{"formula": "PbSiF₆", "sg": "R-3m", "xc": "r²SCAN shifted to the HSE06 gap", "ordinary index no at 589 nm (E ⊥ c)": 1.61, "real part of the refractive index for E ∥ c at 589 nm": 1.65}
{"formula": "Ca₂AlF₇", "sg": "Pnma", "xc": "r²SCAN shifted to the HSE06 gap", "refractive index na at 589 nm": 1.42, "refractive index nb at 589 nm": 1.42, "real part of the refractive index for E ∥ c at 589 nm": 1.43}